{"formula": "Ga1 In1 O4 Zn1", "sg": "#160", "case": "N_O, ordered crystal model, O site in a 3 Ga/1 Zn coordination shell, defect charge q = -1, N_def = 1×10^20 cm^-3, phonon-electron scattering omitted", "xc": "HSE06 (partly with r2SCAN force constants) + T-matrix and Boltzmann transport", "remark": "the same calculation in r2SCAN missed its lab check on dopants that give free carriers; the real, disordered material conducts heat much less well", "mean rate of pure mass-difference scattering of phonons by defects at 1.5 THz [ns⁻¹]": 0.00037}
{"formula": "zinc-blende SiC", "case": "Co_C, off-site Co (Co_i-vacancy-like), q = +2, spin moment 1 μB per defect, n_def = 1×10²⁰ cm⁻³, carrier scattering not included", "xc": "HSE06 (partly with r2SCAN force constants) + T-matrix and Boltzmann transport", "remark": "the same calculation in r2SCAN missed its lab check on dopants that give free carriers; leaves out scattering by the defect's spin or reorientation; from a small supercell, whose images affect the defect strongly; rough, as a distortion around the defect is nearly unstable", "mean rate of pure mass-difference scattering of phonons by defects at 2 THz [ns⁻¹]": 0.20, "mean rate of pure mass-difference scattering of phonons by defects at 3 THz [ns⁻¹]": 1.3, "mean rate of pure mass-difference scattering of phonons by defects at 4 THz [ns⁻¹]": 5.5, "mean rate of pure mass-difference scattering of phonons by defects at 6 THz [ns⁻¹]": 77, "mean rate of pure mass-difference scattering of phonons by defects at 8 THz [ns⁻¹]": 120, "mean rate of pure mass-difference scattering of phonons by defects at 12 THz [ns⁻¹]": 48}
{"formula": "wurtzite ZnO", "sg": "#186", "case": "Rh_Zn, charge state 0, 3 unpaired spins, defect concentration 1e20 cm⁻³", "xc": "HSE06 (partly with r2SCAN force constants) + T-matrix and Boltzmann transport", "remark": "the same calculation in r2SCAN missed its lab check; leaves out scattering by the defect's spin or reorientation", "mean rate of pure mass-difference scattering of phonons by defects at 1.5 THz [ns⁻¹]": 0.36, "mean rate of pure mass-difference scattering of phonons by defects at 2 THz [ns⁻¹]": 1.6, "mean rate of pure mass-difference scattering of phonons by defects at 3 THz [ns⁻¹]": 18, "mean rate of pure mass-difference scattering of phonons by defects at 4 THz [ns⁻¹]": 14}
{"formula": "β-Ga2O3", "sg": "#12", "case": "Ir_Ga, Ga(oct) site, charge state 0, [defect] = 1 × 10²⁰ cm⁻³", "xc": "HSE06 (partly with r2SCAN force constants) + T-matrix and Boltzmann transport", "remark": "the same calculation in r2SCAN missed its lab check; the longest shear waves are probably too slow", "mean rate of pure mass-difference scattering of phonons by defects at 1 THz [ns⁻¹]": 0.29}